Relaxed structures from a DFT study of a Si vacancy near the interface of Si2N2O on Si(001)

They can include metastable forms and reference structures, such as a clean host or a free molecule. Learned potentials proposed many of the starting structures, and made any amorphous part.

A periodic cell (H8N50O25Si160, charge -2), relaxed in r2SCAN:
243
Lattice="11.5491 0 0 0 11.5491 0 -0.0578 0.2343 28.0609" pbc="T T T"
O 7.333 7.476 0.103
N 11.316 0.214 0.171
N 3.489 3.315 0.368
Si 9.488 3.889 0.738
Si 6.525 11.472 0.681
Si 1.372 0.316 0.898
Si 5.088 3.676 0.943
Si 5.872 7.614 0.877
Si 1.359 7.742 0.922
Si 9.689 0.073 0.99
Si 10.469 7.771 1.018
Si 2.062 3.998 1.154
Si 5.803 1.785 2.129
Si 9.613 5.834 2.115
Si 5.948 9.625 2.112
Si 1.888 9.784 2.053
Si 5.575 5.686 2.208
Si 9.517 2.031 2.267
Si 9.745 9.647 2.264
Si 1.663 2.058 2.429
Si 1.916 5.95 2.389
Si 3.885 9.722 3.404
Si 3.796 1.88 3.515
Si 7.629 5.769 3.487
Si 7.617 1.949 3.616
Si 11.469 5.736 3.631
Si 7.773 9.58 3.588
Si 0.081 9.714 3.635
Si 3.819 5.885 3.725
Si 11.352 2.003 3.764
Si 3.826 3.833 4.917
Si 7.655 3.883 4.946
Si 7.669 7.668 4.944
Si 11.523 7.73 4.946
Si 3.857 7.856 4.948
Si 7.687 11.538 4.94
Si 3.815 11.553 4.918
Si 11.501 11.585 5.04
Si 11.467 3.901 5.085
Si 1.916 3.839 6.32
Si 5.73 3.862 6.318
Si 1.912 7.742 6.307
Si 9.593 7.706 6.331
Si 5.757 7.756 6.342
Si 1.911 11.572 6.333
Si 5.746 11.555 6.293
Si 9.533 3.881 6.384
Si 9.568 11.546 6.369
Si 1.906 1.935 7.708
Si 5.745 1.918 7.695
Si 9.574 1.933 7.72
Si 1.926 5.781 7.651
Si 5.726 5.788 7.679
Si 9.578 5.794 7.727
Si 9.57 9.628 7.727
Si 1.882 9.65 7.7
Si 5.75 9.677 7.715
Si -0.001 5.754 9.029
Si 3.811 1.918 9.083
Si 7.664 1.916 9.091
Si 11.518 1.918 9.069
Si 3.81 5.763 9.054
Si 7.644 5.785 9.072
Si 11.518 9.629 9.077
Si 3.812 9.658 9.071
Si 7.653 9.669 9.104
Si -0.015 3.84 10.434
Si 3.802 3.84 10.448
Si 7.659 3.842 10.446
Si -0.006 7.666 10.388
Si 3.803 7.7 10.377
Si 7.653 7.716 10.411
Si 3.76 11.566 10.495
Si 7.699 11.575 10.517
Si 11.517 11.556 10.459
Si 5.712 7.696 11.734
Si 9.606 7.683 11.714
Si 1.886 3.818 11.847
Si 9.603 3.826 11.802
Si 5.725 3.852 11.815
Si 1.912 7.697 11.762
Si 5.716 11.63 11.813
Si 1.824 11.5 11.922
Si 9.658 11.479 11.897
Si 5.684 9.643 13.025
Si 1.871 5.79 13.136
Si 5.744 5.792 13.14
Si 9.616 5.789 13.093
Si 9.668 1.909 13.208
Si 9.777 9.473 13.216
Si 1.859 1.915 13.29
Si 5.71 1.986 13.276
Si 1.7 9.507 13.253
Si 7.671 9.506 14.209
Si 3.75 9.661 14.342
Si 11.493 6.168 14.436
Si 7.728 1.932 14.538
Si 3.827 5.795 14.503
Si 7.689 5.79 14.477
Si 3.772 1.972 14.72
Si 11.511 1.965 14.729
Si 11.477 9.023 15.105
Si 7.665 11.361 15.584
Si 3.753 7.793 15.734
Si -0.012 4.236 15.761
Si 7.629 7.758 15.774
Si 7.822 3.903 15.902
Si 3.77 11.431 15.906
Si 11.412 11.365 15.935
Si 3.787 4.013 16.085
Si 9.677 8.456 16.758
Si 1.704 8.034 16.911
Si 5.838 10.705 16.877
Si 5.646 8.182 17.049
Si 5.889 3.694 17.213
Si 9.381 11.208 17.169
Si 9.762 4.511 17.261
Si 1.739 4.701 17.264
Si 1.774 11.166 17.256
N 1.58 6.395 17.915
O 9.249 1.121 17.982
N 1.874 9.511 17.977
N 9.089 9.699 18.059
N 6.072 2.224 18.275
H 10.058 3.531 18.334
Si 9.863 6.735 18.288
O 1.49 3.579 18.482
O 5.33 7.311 18.453
N 1.929 0.721 18.608
N 6.301 4.724 18.62
Si 6.153 0.52 18.704
N 8.322 7.244 18.94
Si 1.724 2.269 19.392
Si 5.511 6.015 19.416
Si 8.306 8.907 19.424
Si 8.832 1.513 19.478
Si 6.624 3.3 19.507
Si 1.111 6.616 19.602
N 11.025 7.118 19.593
N 4.852 11.256 19.606
Si 3.31 0.394 19.699
H 8.011 6.672 19.719
Si 1.658 9.494 19.671
N 7.495 0.511 19.871
O 6.816 9.411 19.932
N 3.363 2.104 19.97
N 8.22 3.058 19.99
N 4.107 5.191 19.997
O 0.091 9.704 20.079
N 2.122 7.944 20.314
O 10.104 1.211 20.445
N 2.526 10.67 20.602
Si 4.103 3.467 20.657
N 1.323 5.376 20.739
Si 10.838 8.428 20.701
Si 5.506 10.037 20.726
O 6.308 6.505 20.816
N 0.787 2.545 20.921
O 5.694 3.174 20.856
N 9.213 8.798 20.922
Si 2.975 5.529 21.216
N 4.729 8.612 21.432
Si 7.489 0.354 21.578
Si 10.835 2.107 21.583
Si 8.411 3.289 21.698
Si 1.314 3.966 21.748
O 10.023 3.525 21.813
Si 3.071 8.158 21.788
N 3.028 3.935 21.861
N 6.023 11.15 21.986
Si 5.917 7.472 22.087
H 7.667 4.447 22.169
O -0.044 8.173 22.174
Si 2.413 10.803 22.27
N 8.71 10.994 22.33
N 8.023 1.785 22.498
N 3.037 6.615 22.513
Si 8.679 9.307 22.457
N 7.169 8.489 22.751
O 1.065 11.441 22.843
O 3.602 11.737 22.757
N 2.574 9.279 22.976
Si 5.132 0.332 23.217
N 10.743 1.445 23.209
Si 9.128 0.73 23.4
N 5.162 2.044 23.389
H 6.034 2.555 23.387
N 0.797 4.297 23.427
N 5.372 6.397 23.453
H 6.782 8.838 23.628
Si 11.086 8.076 23.732
Si 0.797 1.103 23.884
O 7.93 6.064 23.874
N 9.729 9.138 23.902
N 2.187 2.14 23.955
Si 3.761 5.989 23.972
N 10.51 6.505 23.955
Si 3.863 2.614 24.297
N 3.49 4.326 24.434
Si 11.301 5.109 24.43
Si 6.505 5.977 24.611
Si 2.182 9.364 24.631
Si 1.881 3.695 24.652
Si 9.19 5.942 24.834
N 0.869 8.216 24.836
N 5.407 11.359 24.817
N 8.516 11.572 24.903
N 9.858 4.353 25.027
H 1.76 10.694 24.955
H 5.207 10.414 25.117
O 6.532 4.482 25.247
Si 9.201 10.038 25.269
O 0.55 0.73 25.45
N 3.194 6.785 25.407
O 3.442 9.297 25.734
O 6.414 7.127 25.773
N 0.645 5.543 25.888
Si 1.496 6.988 25.874
N 4.112 2.074 25.968
Si 5.405 0.974 26.072
N 6.851 1.954 26.15
O 8.078 9.19 26.109
N 9.779 1.737 26.336
N 1.626 3.256 26.328
O 8.89 6.676 26.254
O 10.408 10.489 26.276
Si 8.244 0.975 26.371
Si 10.967 0.477 26.544
Si 9.748 3.432 26.455
Si 6.863 3.621 26.61
Si 7.682 7.709 26.606
Si 3.536 7.943 26.649
Si 2.924 2.432 27.142
Si 0.786 4.421 27.264
N 8.358 3.879 27.378
N 1.974 7.67 27.395
O 5.432 11.655 27.463
O 5.769 4.215 27.6
N 10.778 3.974 27.706
O 4.695 8.012 27.74
H 10.01 8.141 27.664
O 2.381 1.011 27.782
N 8.127 0.273 28.006

A periodic cell (H8N50O25Si160, charge -2), relaxed in r2SCAN:
243
Lattice="11.5491 0 0 0 11.5491 0 -0.0578 0.2343 28.0609" pbc="T T T"
O 7.344 7.473 0.089
N 11.34 0.224 0.164
N 3.516 3.325 0.365
Si 9.509 3.907 0.74
Si 6.55 11.49 0.684
Si 1.396 0.328 0.897
Si 5.115 3.692 0.946
Si 5.89 7.623 0.873
Si 1.383 7.758 0.919
Si 9.715 0.094 0.99
Si 10.496 7.797 1.012
Si 2.09 4.015 1.151
Si 5.846 1.812 2.14
Si 9.651 5.86 2.112
Si 5.984 9.64 2.111
Si 1.922 9.803 2.051
Si 5.614 5.703 2.217
Si 9.553 2.054 2.27
Si 9.781 9.672 2.267
Si 1.697 2.076 2.428
Si 1.952 5.972 2.383
Si 3.924 9.754 3.403
Si 3.834 1.915 3.519
Si 7.682 5.804 3.493
Si 7.666 1.986 3.634
Si 11.509 5.771 3.63
Si 7.814 9.612 3.593
Si 0.12 9.744 3.636
Si 3.853 5.922 3.722
Si 11.391 2.034 3.768
Si 3.871 3.877 4.916
Si 3.903 7.892 4.948
Si 3.866 11.588 4.919
Si 0.005 0.067 5.045
Si 7.738 3.929 4.963
Si 7.728 7.703 4.955
Si 0.026 7.765 4.951
Si 7.745 11.571 4.953
Si 11.52 3.938 5.083
Si 1.967 0.06 6.338
Si 5.8 0.052 6.295
Si 1.962 3.886 6.323
Si 5.794 3.93 6.293
Si 9.657 7.749 6.349
Si 1.965 7.787 6.315
Si 5.809 7.801 6.338
Si 9.624 3.924 6.428
Si 9.633 11.58 6.387
Si 1.967 1.982 7.703
Si 5.814 2 7.652
Si 1.983 5.828 7.66
Si 5.787 5.84 7.68
Si 1.956 9.693 7.715
Si 5.807 9.719 7.714
Si 9.672 1.958 7.757
Si 9.675 5.855 7.77
Si 9.657 9.669 7.758
Si 3.895 2.004 9.033
Si 0.079 1.92 9.128
Si 7.716 1.99 9.061
Si 3.869 5.82 9.055
Si 7.711 5.839 9.069
Si 0.101 5.853 9.101
Si 0.066 9.68 9.123
Si 3.883 9.712 9.089
Si 7.717 9.718 9.095
Si 3.871 0.132 10.435
Si 0.036 3.889 10.431
Si 3.846 3.896 10.44
Si 7.698 3.899 10.447
Si 3.874 7.739 10.395
Si 7.732 7.767 10.406
Si 7.738 0.105 10.463
Si 0.194 7.778 10.515
Si 0.172 11.553 10.571
Si 5.793 7.75 11.726
Si 9.705 7.761 11.691
Si 1.918 3.882 11.839
Si 5.758 3.878 11.818
Si 9.648 3.889 11.795
Si 5.784 11.642 11.793
Si 9.698 11.616 11.785
Si 2.141 7.913 11.975
Si 2.133 11.502 12.043
Si 5.483 9.671 13.023
Si 5.753 5.826 13.124
Si 1.959 5.861 13.114
Si 9.609 5.867 13.077
Si 9.7 9.652 13.056
Si 9.684 1.97 13.201
Si 1.914 1.987 13.273
Si 5.722 1.995 13.265
Si 2.996 9.727 13.71
Si 7.578 9.541 14.148
Si 0.258 9.869 14.211
Si -0.024 6.02 14.402
Si 7.738 1.928 14.528
Si 3.849 5.819 14.527
Si 7.688 5.781 14.465
Si -0.013 2.022 14.714
Si 3.775 1.992 14.725
Si 3.606 7.931 15.507
Si 11.494 8.07 15.642
Si 3.588 11.332 15.645
Si 7.594 11.346 15.572
Si 7.528 7.769 15.698
Si 0.003 4.194 15.839
Si 7.824 3.886 15.893
Si 11.38 11.444 15.924
Si 3.802 4.017 16.082
Si 5.677 10.703 16.745
Si 5.509 8.195 16.92
Si 9.501 8.228 16.866
Si 1.816 7.867 17.042
Si 9.313 11.113 17.137
Si 5.877 3.683 17.187
Si 1.77 11.105 17.213
Si 9.738 4.419 17.312
Si 1.792 4.652 17.315
O 9.252 1.02 17.968
N 1.669 6.305 18.023
N 1.889 9.451 17.972
N 9.053 9.588 18.043
N 6.049 2.203 18.238
H 10.074 3.368 18.3
O 5.216 7.266 18.322
Si 9.738 6.59 18.424
O 1.484 3.52 18.497
Si 6.095 0.49 18.637
N 1.918 0.661 18.578
N 6.269 4.706 18.599
N 8.23 7.142 19.081
Si 5.439 6.003 19.346
Si 8.804 1.461 19.443
Si 1.706 2.202 19.393
Si 8.261 8.84 19.447
Si 6.598 3.276 19.476
N 10.992 7.061 19.619
N 4.826 11.207 19.569
Si 3.287 0.342 19.678
Si 1.082 6.561 19.655
Si 1.635 9.46 19.662
N 7.452 0.469 19.822
N 8.197 3.016 19.944
H 7.899 6.654 19.907
O 6.779 9.374 19.924
N 3.343 2.046 19.965
N 4.061 5.145 19.966
O 0.061 9.671 20.035
N 2.076 7.914 20.334
O 10.074 1.176 20.423
Si 4.081 3.423 20.632
N 2.501 10.635 20.6
Si 10.818 8.409 20.696
Si 5.473 10.017 20.712
O 5.674 3.138 20.826
N 1.294 5.328 20.783
O 6.199 6.501 20.771
N 0.776 2.49 20.923
N 9.198 8.792 20.922
Si 2.961 5.481 21.219
N 4.69 8.606 21.425
Si 7.459 0.332 21.541
Si 10.81 2.071 21.561
Si 8.394 3.264 21.65
O 10.006 3.498 21.771
Si 1.308 3.908 21.764
Si 3.042 8.132 21.791
N 3.025 3.886 21.856
N 5.993 11.136 21.961
H 7.656 4.435 22.107
Si 5.873 7.457 22.067
O 11.49 8.189 22.172
Si 2.397 10.777 22.269
N 8.671 10.977 22.32
N 8 1.767 22.456
N 3.034 6.583 22.505
Si 8.655 9.292 22.457
N 7.145 8.461 22.728
O 1.05 11.424 22.835
O 3.587 11.705 22.764
N 2.553 9.255 22.979
Si 5.121 0.315 23.209
N 10.72 1.423 23.191
Si 9.1 0.719 23.38
N 5.149 2.028 23.369
H 6.022 2.538 23.353
N 0.785 4.26 23.435
N 5.367 6.382 23.444
H 6.774 8.766 23.628
Si 11.078 8.076 23.733
Si 0.784 1.092 23.869
O 7.935 6.056 23.856
N 10.518 6.498 23.942
N 9.709 9.129 23.901
N 2.181 2.123 23.952
Si 3.759 5.972 23.97
Si 3.859 2.602 24.285
N 3.484 4.312 24.427
Si 11.305 5.103 24.428
Si 6.511 5.978 24.597
Si 2.178 9.359 24.636
Si 1.877 3.675 24.659
Si 9.194 5.94 24.82
N 0.858 8.217 24.843
N 5.418 11.361 24.812
N 8.512 11.58 24.897
N 9.86 4.354 25.026
H 1.764 10.694 24.953
H 5.243 10.413 25.118
O 6.542 4.49 25.245
Si 9.195 10.046 25.266
O 0.548 0.726 25.436
N 3.197 6.784 25.398
O 6.422 7.141 25.747
O 3.446 9.294 25.731
N 0.658 5.536 25.879
Si 1.499 6.987 25.871
N 4.124 2.075 25.958
Si 5.421 0.98 26.066
N 6.865 1.967 26.144
O 8.072 9.203 26.109
O 8.897 6.689 26.234
N 9.792 1.744 26.332
N 1.639 3.248 26.336
O 10.405 10.496 26.271
Si 8.257 0.987 26.368
Si 10.975 0.481 26.541
Si 9.759 3.438 26.458
Si 6.878 3.633 26.61
Si 7.686 7.716 26.593
Si 3.546 7.939 26.644
Si 2.948 2.437 27.143
Si 0.803 4.423 27.265
N 8.372 3.888 27.382
N 1.986 7.67 27.389
O 5.456 11.673 27.464
O 5.786 4.235 27.598
N 10.794 3.982 27.703
O 4.707 8.009 27.737
H 10.032 8.163 27.659
O 2.41 1.015 27.783
N 8.15 0.291 28.006

A periodic cell (H8N50O25Si160, charge -1, net moment 1 μB), relaxed in r2SCAN:
243
Lattice="11.5491 0 0 0 11.5491 0 -0.0578 0.2343 28.0609" pbc="T T T"
O 7.341 7.473 0.108
N 11.314 0.207 0.175
N 3.491 3.31 0.373
Si 9.485 3.885 0.737
Si 6.526 11.464 0.682
Si 1.369 0.311 0.904
Si 5.09 3.674 0.941
Si 5.879 7.611 0.881
Si 1.353 7.739 0.921
Si 9.687 0.071 0.992
Si 10.461 7.775 1.017
Si 2.062 3.994 1.157
Si 5.799 1.783 2.127
Si 9.605 5.835 2.111
Si 5.945 9.623 2.115
Si 1.88 9.781 2.056
Si 5.571 5.685 2.207
Si 9.508 2.032 2.268
Si 9.739 9.648 2.268
Si 1.655 2.057 2.431
Si 1.907 5.95 2.387
Si 3.878 9.726 3.401
Si 3.789 1.884 3.511
Si 7.621 5.773 3.486
Si 7.607 1.955 3.618
Si 11.458 5.741 3.628
Si 7.766 9.587 3.593
Si 0.072 9.718 3.637
Si 3.811 5.892 3.718
Si 11.342 2.009 3.763
Si 3.81 3.842 4.908
Si 7.637 3.891 4.947
Si 7.656 7.673 4.942
Si 11.509 7.735 4.943
Si 3.844 7.863 4.943
Si 7.673 11.546 4.942
Si 3.804 11.56 4.913
Si 11.487 0.042 5.038
Si 11.45 3.909 5.081
Si 1.9 3.854 6.311
Si 5.705 3.878 6.316
Si 9.578 7.713 6.328
Si 1.898 7.752 6.302
Si 5.741 7.766 6.337
Si 1.899 11.583 6.327
Si 5.728 11.568 6.292
Si 9.517 3.891 6.38
Si 9.554 11.557 6.367
Si 1.905 5.793 7.644
Si 5.713 1.937 7.688
Si 9.553 1.946 7.715
Si 1.888 1.951 7.696
Si 5.698 5.806 7.68
Si 9.557 5.804 7.724
Si 9.549 9.638 7.721
Si 1.865 9.662 7.692
Si 5.728 9.688 7.709
Si 11.529 5.766 9.021
Si 3.781 1.94 9.082
Si 7.632 1.947 9.074
Si 11.502 1.944 9.054
Si 3.78 5.785 9.058
Si 7.618 5.797 9.064
Si 11.498 9.645 9.065
Si 3.789 9.674 9.068
Si 7.63 9.683 9.095
Si 3.784 3.863 10.449
Si 7.641 3.864 10.447
Si 11.521 3.858 10.431
Si 3.769 7.725 10.386
Si 7.615 7.729 10.398
Si 11.518 7.682 10.374
Si 11.493 11.581 10.433
Si 3.727 11.581 10.488
Si 7.64 11.607 10.484
Si 5.68 7.703 11.736
Si 9.574 7.683 11.688
Si 5.675 0.099 11.811
Si 1.872 3.843 11.847
Si 5.707 3.868 11.815
Si 9.592 3.869 11.797
Si 1.867 7.703 11.772
Si 9.603 11.579 11.827
Si 1.783 11.534 11.916
Si 5.592 9.655 13.015
Si 5.736 5.803 13.146
Si 9.626 5.824 13.109
Si 9.585 9.568 13.067
Si 9.65 1.961 13.206
Si 1.858 5.804 13.156
Si 1.636 9.533 13.247
Si 1.853 1.942 13.289
Si 5.69 2.001 13.274
Si 7.572 9.552 14.211
Si 3.675 9.657 14.376
Si 7.712 1.97 14.531
Si 3.825 5.779 14.515
Si 7.691 5.814 14.472
Si 11.503 6.221 14.469
Si 3.762 1.966 14.727
Si 11.51 2.044 14.717
Si 11.215 9.366 14.8
Si 7.648 11.405 15.581
Si 3.815 7.778 15.74
Si 0.012 4.277 15.778
Si 7.674 7.79 15.752
Si 7.827 3.934 15.903
Si 3.771 11.425 15.925
Si 11.407 11.472 15.943
Si 3.803 3.99 16.099
Si 9.75 8.503 16.714
Si 5.846 10.708 16.89
Si 1.872 7.875 17.062
Si 5.706 8.185 17.057
Si 5.908 3.69 17.225
Si 9.37 11.258 17.161
Si 9.776 4.538 17.254
Si 1.779 4.646 17.303
Si 1.79 11.116 17.264
O 9.247 1.159 17.979
N 1.695 6.316 18.014
N 1.887 9.448 17.985
N 9.132 9.734 18.027
N 6.092 2.221 18.277
Si 9.923 6.763 18.253
H 10.048 3.587 18.356
O 5.36 7.295 18.443
O 1.476 3.521 18.491
N 1.927 0.671 18.616
N 6.315 4.718 18.629
Si 6.164 0.518 18.717
N 8.369 7.286 18.861
Si 1.722 2.221 19.413
Si 5.518 6.003 19.426
Si 8.339 8.93 19.399
Si 8.841 1.519 19.488
Si 6.639 3.294 19.518
H 8.017 6.677 19.593
N 11.061 7.106 19.581
N 4.869 11.237 19.608
Si 3.323 0.363 19.705
Si 1.137 6.579 19.665
Si 1.668 9.468 19.691
N 7.51 0.506 19.872
O 6.839 9.408 19.908
N 3.37 2.075 19.962
N 8.234 3.059 20.003
N 4.12 5.172 20.015
O 0.102 9.693 20.076
N 2.133 7.924 20.341
O 10.119 1.201 20.438
N 2.544 10.639 20.609
Si 4.114 3.436 20.661
Si 10.852 8.415 20.699
Si 5.532 10.018 20.729
N 1.333 5.341 20.785
O 6.34 6.497 20.806
N 0.805 2.507 20.941
O 5.704 3.146 20.857
N 9.227 8.789 20.903
Si 2.994 5.495 21.247
N 4.753 8.59 21.426
Si 7.505 0.342 21.582
Si 10.845 2.083 21.594
Si 8.427 3.279 21.715
O 10.041 3.507 21.819
Si 1.334 3.923 21.779
Si 3.099 8.14 21.806
N 3.05 3.897 21.875
N 6.041 11.135 21.986
Si 5.942 7.451 22.089
H 7.683 4.435 22.189
O -0.036 8.153 22.17
Si 2.434 10.786 22.279
N 8.729 10.98 22.323
N 8.04 1.769 22.5
N 3.054 6.596 22.529
Si 8.699 9.294 22.45
N 7.191 8.475 22.741
O 3.621 11.737 22.733
O 1.083 11.422 22.848
N 2.606 9.266 22.988
Si 5.146 0.322 23.217
N 10.755 1.421 23.215
Si 9.141 0.711 23.406
N 5.177 2.033 23.397
H 6.05 2.541 23.42
N 0.807 4.268 23.443
N 5.39 6.381 23.454
H 6.809 8.819 23.622
Si 11.099 8.06 23.734
Si 0.812 1.083 23.892
O 7.945 6.057 23.88
N 9.744 9.125 23.897
N 2.2 2.123 23.965
Si 3.779 5.975 23.99
N 10.525 6.49 23.957
Si 3.874 2.6 24.306
N 3.499 4.311 24.445
Si 11.311 5.092 24.436
Si 6.52 5.961 24.616
Si 2.195 9.352 24.641
Si 1.892 3.676 24.671
Si 9.204 5.931 24.841
N 0.883 8.202 24.834
N 5.408 11.344 24.816
N 8.52 11.554 24.901
N 9.867 4.34 25.03
H 1.769 10.682 24.959
H 5.218 10.396 25.115
O 6.542 4.463 25.242
Si 9.209 10.021 25.268
N 3.208 6.775 25.418
O 0.559 0.713 25.457
O 3.451 9.289 25.746
O 6.423 7.106 25.781
N 0.658 5.528 25.891
Si 1.507 6.974 25.878
N 4.117 2.061 25.977
Si 5.408 0.957 26.075
N 6.854 1.938 26.149
O 8.084 9.172 26.101
N 9.782 1.723 26.333
N 1.628 3.237 26.34
O 8.902 6.664 26.262
O 10.413 10.474 26.277
Si 8.247 0.961 26.37
Si 10.97 0.463 26.547
Si 9.752 3.418 26.458
Si 6.866 3.606 26.61
Si 7.69 7.695 26.611
Si 3.542 7.935 26.66
Si 2.93 2.418 27.152
Si 0.788 4.409 27.27
N 8.36 3.865 27.377
N 1.977 7.663 27.399
O 5.434 11.639 27.464
O 5.771 4.206 27.597
N 10.779 3.964 27.71
O 4.702 8.007 27.748
H 10.001 8.152 27.666
O 2.388 1 27.796
N 8.128 0.264 28.007

A periodic cell (H8N50O25Si160, charge +3, net moment 1 μB), relaxed in r2SCAN:
243
Lattice="11.5491 0 0 0 11.5491 0 -0.0578 0.2343 28.0609" pbc="T T T"
O 7.351 7.477 0.101
N 11.312 0.226 0.174
N 3.487 3.323 0.368
Si 9.481 3.906 0.708
Si 6.536 11.474 0.655
Si 1.368 0.327 0.887
Si 5.083 3.684 0.925
Si 5.892 7.616 0.861
Si 1.354 7.752 0.9
Si 9.69 0.089 0.976
Si 10.458 7.791 1.006
Si 2.06 4.016 1.133
Si 1.881 9.792 2.049
Si 5.794 1.793 2.13
Si 9.603 5.85 2.106
Si 5.946 9.633 2.106
Si 5.584 5.695 2.205
Si 9.508 2.059 2.261
Si 9.742 9.661 2.264
Si 1.662 2.08 2.424
Si 1.907 5.967 2.375
Si 3.88 9.746 3.379
Si 3.789 1.894 3.499
Si 7.625 5.781 3.484
Si 7.608 1.968 3.608
Si 11.46 5.756 3.611
Si 7.765 9.609 3.578
Si 0.079 9.736 3.624
Si 11.345 2.021 3.747
Si 3.814 5.905 3.696
Si 3.809 3.861 4.892
Si 7.657 7.689 4.932
Si 11.511 7.748 4.928
Si 3.843 7.879 4.921
Si 3.809 11.572 4.903
Si 7.675 11.561 4.937
Si 11.495 0.058 5.029
Si 7.637 3.903 4.955
Si 11.46 3.926 5.07
Si 1.908 0.054 6.312
Si 1.91 3.858 6.299
Si 5.688 3.879 6.311
Si 9.583 7.739 6.309
Si 1.902 7.77 6.278
Si 5.735 7.79 6.316
Si 5.728 11.591 6.28
Si 9.56 11.578 6.348
Si 9.534 3.895 6.372
Si 1.919 5.812 7.619
Si 5.682 1.943 7.694
Si 1.898 1.96 7.693
Si 9.564 1.953 7.709
Si 5.717 5.827 7.654
Si 9.563 5.828 7.7
Si 1.873 9.678 7.668
Si 5.726 9.711 7.691
Si 9.549 9.662 7.701
Si 11.524 1.949 9.046
Si 7.621 1.993 9.027
Si 0 5.755 8.987
Si 3.791 5.753 9.03
Si 7.631 5.82 9.042
Si 11.507 9.694 9.03
Si 3.754 1.895 9.126
Si 3.784 9.703 9.053
Si 7.626 9.718 9.065
Si 3.872 7.744 10.338
Si 11.511 7.725 10.313
Si 7.587 0.115 10.411
Si 3.799 3.851 10.444
Si 7.644 3.889 10.419
Si 11.517 3.868 10.414
Si 7.641 7.763 10.359
Si 11.491 11.595 10.448
Si 3.66 11.522 10.585
Si 1.922 7.431 11.521
Si 9.535 0.12 11.726
Si 5.745 7.704 11.744
Si 9.598 7.731 11.653
Si 5.672 0.134 11.804
Si 1.873 3.815 11.804
Si 5.726 3.87 11.801
Si 9.589 3.888 11.773
Si 1.671 11.454 12.095
Si 9.723 9.683 12.924
Si 5.79 9.688 12.981
Si 5.775 5.797 13.13
Si 9.581 5.86 13.053
Si 9.635 1.988 13.19
Si 1.924 5.788 13.156
Si 1.837 1.961 13.322
Si 5.703 2.017 13.276
Si 0.26 10.032 14.021
Si 7.786 9.555 14.234
Si 11.493 6.048 14.382
Si 7.715 1.966 14.543
Si 3.879 5.784 14.505
Si 7.705 5.784 14.481
Si 4.099 9.736 14.571
Si 3.771 2.042 14.715
Si 11.484 2.113 14.72
Si 0.108 8.149 15.503
Si 7.655 11.393 15.595
Si 3.806 7.76 15.742
Si 7.671 7.76 15.737
Si 7.834 3.91 15.918
Si -0.005 4.256 15.859
Si 3.732 11.54 15.942
Si 11.456 11.533 15.864
Si 3.806 4.029 16.112
Si 9.671 8.305 16.842
Si 5.818 10.663 16.844
Si 1.868 7.903 17.076
Si 5.707 8.155 17.062
Si 9.387 11.169 17.141
Si 5.906 3.694 17.226
Si 9.745 4.465 17.33
Si 1.794 4.678 17.334
Si 1.778 11.13 17.28
O 9.348 1.05 17.975
N 1.677 6.348 18.006
N 1.892 9.471 17.97
N 9.168 9.637 18.004
N 6.098 2.208 18.233
H 10.114 3.419 18.305
Si 9.84 6.638 18.418
O 5.349 7.268 18.42
O 1.493 3.528 18.477
N 1.912 0.68 18.605
N 6.324 4.705 18.618
Si 6.154 0.525 18.706
N 8.304 7.219 18.975
Si 1.725 2.232 19.421
Si 5.519 5.982 19.432
Si 8.332 8.89 19.442
Si 8.878 1.477 19.465
Si 6.66 3.271 19.496
N 11.04 7.075 19.632
N 4.865 11.221 19.557
Si 3.322 0.362 19.702
Si 1.133 6.584 19.688
Si 1.666 9.474 19.691
N 7.518 0.485 19.823
H 7.924 6.697 19.762
N 3.381 2.071 19.934
N 8.26 3.027 19.947
O 6.832 9.409 19.867
N 4.122 5.15 19.993
O 0.088 9.679 20.024
N 2.126 7.931 20.329
O 10.141 1.175 20.428
N 2.539 10.646 20.597
Si 4.127 3.42 20.658
Si 10.857 8.426 20.72
Si 5.528 10.013 20.718
O 5.72 3.116 20.824
N 1.352 5.327 20.767
O 6.321 6.489 20.807
N 0.815 2.504 20.929
N 9.232 8.801 20.916
Si 3.01 5.483 21.241
N 4.75 8.587 21.4
Si 7.507 0.344 21.559
Si 10.854 2.074 21.585
Si 8.444 3.279 21.671
O 10.056 3.504 21.774
Si 1.343 3.917 21.781
Si 3.099 8.142 21.805
N 3.063 3.885 21.865
N 6.033 11.151 21.947
H 7.697 4.45 22.106
Si 5.931 7.452 22.095
O -0.016 8.205 22.179
Si 2.436 10.794 22.277
N 8.721 10.985 22.312
N 8.046 1.776 22.458
N 3.058 6.594 22.512
Si 8.692 9.303 22.468
O 3.624 0.213 22.688
N 7.176 8.491 22.727
O 1.081 11.425 22.835
N 2.625 9.275 22.984
Si 5.145 0.338 23.195
N 10.756 1.426 23.205
Si 9.141 0.721 23.39
N 5.18 2.048 23.377
H 6.056 2.551 23.426
N 0.808 4.273 23.427
N 5.386 6.391 23.45
H 6.783 8.846 23.601
Si 11.104 8.084 23.743
Si 0.815 1.085 23.885
O 7.943 6.064 23.861
N 10.531 6.509 23.934
N 9.738 9.137 23.903
N 2.199 2.129 23.953
Si 3.778 5.98 23.987
Si 3.875 2.611 24.29
N 3.496 4.319 24.435
Si 11.313 5.108 24.415
Si 6.522 5.972 24.608
Si 2.211 9.37 24.641
Si 1.89 3.683 24.66
Si 9.207 5.952 24.819
N 0.888 8.23 24.836
N 5.407 11.354 24.791
H 1.81 10.713 24.941
N 8.522 11.571 24.889
N 9.869 4.358 25.011
H 5.229 10.403 25.089
O 6.535 4.474 25.233
Si 9.203 10.037 25.271
N 3.208 6.788 25.407
O 0.562 0.716 25.451
O 6.424 7.119 25.772
O 3.461 9.3 25.751
N 0.663 5.54 25.871
Si 1.508 6.99 25.865
N 4.119 2.07 25.963
Si 5.409 0.965 26.053
N 6.854 1.949 26.141
O 8.074 9.197 26.106
O 8.911 6.689 26.24
Si 8.251 0.981 26.349
N 9.785 1.741 26.33
N 1.626 3.244 26.331
O 10.401 10.493 26.289
Si 9.754 3.438 26.437
Si 10.969 0.479 26.534
Si 6.864 3.618 26.594
Si 7.693 7.71 26.596
Si 3.549 7.941 26.651
Si 2.931 2.428 27.132
Si 0.786 4.425 27.246
N 8.36 3.883 27.362
N 1.981 7.668 27.393
O 5.44 11.649 27.451
O 5.776 4.21 27.596
N 10.779 3.984 27.699
H 9.99 8.165 27.658
O 2.396 1.015 27.798
O 4.7 8 27.753
N 8.134 0.282 28.005
